First-principles data

Crystal & Space group & System & Functional & Remark & Result \\
\hline
cubic cobalt disilicide (CoSi$_2$) & #225 & unsupported (111) film with a thickness of 1.74 nm, made, 17 atomic layers, both faces Si-terminated and cut 1.53 Å above the next Si layer, 300 K, current along [10-1], by projection on atomic spheres & DFT (r2SCAN) & - & share of the ballistic conductance (layer 1 from the top, Si) 3.3 %; share of the ballistic conductance (layer 2 from the top, Si) 2.4 %; share of the ballistic conductance (layer 3 from the top, Co) 15.1 %; share of the ballistic conductance (layer 4 from the top, Si) 1.6 %; share of the ballistic conductance (layer 5 from the top, Si) 1.8 %; share of the ballistic conductance (layer 6 from the top, Co) 14.1 % \\
bare Pt(111) surface & - & reaction Hf(NEtMe)4 → C12H31HfN4* + H* (by C-H scission; Hf(NEtMe)4 = tetrakis(ethylmethylamido)hafnium), 1.07 nm² cell, gas at 10 Pa & transition-state theory on optB88-vdW//r2SCAN+rVV10 & r2SCAN+rVV10 missed its lab check on sticking probabilities; crowded by its periodic images; its electronic state is in doubt; with estimated vibrations & Arrhenius activation energy of the reaction from the adsorbed state (250 °C) 0.68 eV; log10 of the rate constant of the reaction from the adsorbed state in s⁻¹ (250 °C) 6.5; log10 of the reverse rate constant in s⁻¹ (250 °C) 7.2; log10 of the reaction probability per collision (250 °C) 0.0 \\
gas-phase dissociative electron attachment e⁻ + OsMe2 → OsMe + CH3⁻ & - & - & ωB97M-V//ωB97X-D3(BJ) & not checked against measurements & thermochemical threshold energy at 0 K 2.63 eV \\
gas-phase dissociative electron attachment e⁻ + PH2(tBu) → PH2⁻ + tBu & - & - & CCSD(T)//ωB97X-D3(BJ) & not checked against measurements & thermochemical threshold energy at 0 K 1.60 eV \\
the 180° domain wall on (10-10) in wurtzite AlN & - & the zigzag inversion boundary IDB*, at -2% biaxial strain across the polar axis & r2SCAN+rVV10 & not checked against measurements & wall energy 281.2 mJ/m²; barrier for the whole wall to move one step 662.3 mJ/m²; field that removes the barrier for the whole wall to move at 0 K 32 MV/cm; change in polarization across the wall 289.3 μC/cm² \\
In-Ga-Zn oxide (amorphous, 5:1:6 metal atomic ratio) & - & O atom (bonded to 2 In and 2 Zn; 2.92 Å from the defect) at interstitial H (charge -1; as H on metal; nearest metals In at 1.9 Å, In at 2.0 Å, In at 2.2 Å, Zn at 2.9 Å and In at 3.5 Å) & HSE06 on r2SCAN geometries & such values missed their lab check; a learned potential made the glass; usually not the lowest form at this charge; includes a lasting rearrangement of the glass & quadrupole coupling C_Q of ¹⁷O -1.42 MHz \\
a-Si$_3$N$_4$ slab terminated by NH$_2$ (4.3 nm⁻²) and NH (4.3 nm⁻²) & - & MoO2Cl2 adsorbed on a full inhibitor layer of benzoic acid (bound by PhCOOH + NH2* → C7H5O2* + NH3; 4.3 per nm²), less one molecule per cell,, 1.16 nm² cell & transition-state theory on r2SCAN+rVV10 & not checked against measurements; one patch of a glass that a learned potential made; the slab has a lower form; with estimated vibrations & Arrhenius activation energy of molecular desorption (400 °C) 0.48 eV; log10 of the prefactor of molecular desorption in s⁻¹ (400 °C) 16.4; log10 of the rate constant of molecular desorption in s⁻¹ (250 °C) 11.8; log10 of the rate constant of molecular desorption in s⁻¹ (400 °C) 12.8 \\
reaction SiH(NiPr$_2$)(g) + e⁻ → SiH⁺(g) + NiPr$_2$(g) + 2e⁻ & - & - & B2GP-PLYP-D3(BJ)//ωB97X-D3(BJ) & not checked against measurements & thermochemical threshold energy at 0 K 11.90 eV \\